According to ωB97M-V/SMD//B3LYP-D4, transition state 3 of the Ga(OH)$_{2}$(H$_{2}$O)-OGa(OH)$_{2}$(H$_{2}$O) + HF$_{2}$⁻ reaction in water (Ga–O scission pathway, cluster model of Ga$_{2}$O$_{3}$) (3 further explicit waters, etchant at 1 mol/L, a path on which the metal first binds the new group; at this point: Ga-O breaks) has a Ga-O Wiberg bond order (bond to the leaving group) of 0.12, an intrinsic atomic orbital charge on the central Ga of 1.41 e and an intrinsic atomic orbital charge on the leaving O of -0.87 e.
According to ωB97M-V/SMD//B3LYP-D4, the first transition state in the aqueous cleavage of the Ga-O bond of Ga(OH)2(H2O)-OIn(OH)2(H2O) (a cluster model of an oxide of In, Ga, Zn or Sn, such as IGZO or ITO) by oxalic acid (3 further explicit waters, etchant at 1 mol/L, a path on which the metal first binds the new group; at this point: Ga-O forms) has a Ga-O Wiberg bond order (bond to the leaving group) of 0.47, an intrinsic atomic orbital charge on the central Ga of 1.35 e, an intrinsic atomic orbital charge on the leaving O of -0.81 e and a Ga-O Wiberg bond order (forming bond) of 0.17.
According to ωB97M-V/SMD//B3LYP-D4, the second TS in the aqueous Ga-O bond-breaking reaction between H$_{3}$PO$_{4}$ and the GaF$_{2}$(H$_{2}$O)-OGa(OH)$_{2}$(H$_{2}$O) cluster model of Ga$_{2}$O$_{3}$ (3 further explicit waters, etchant at 1 mol/L, a path on which the metal first binds the new group; at this point: 3 H transfers) has a Ga-O Wiberg bond order (bond to the leaving group) of 0.41, an intrinsic atomic orbital charge on the central Ga of 1.36 e and an intrinsic atomic orbital charge on the leaving O of -0.81 e.
According to ωB97M-V/SMD//B3LYP-D4, the third transition state in the aqueous cleavage of the Ga-O bond of Ga(OH)2(H2O)-OGa(OH)2(H2O) (a cluster model of Ga2O3) by NH2OH (by its O) (3 further explicit waters, etchant at 1 mol/L, a path on which the metal first binds the new group; at this point: Ga-O breaks) has a Ga-O Wiberg bond order (bond to the leaving group) of 0.11, an intrinsic atomic orbital charge on the central Ga of 1.34 e and an intrinsic atomic orbital charge on the leaving O of -0.86 e.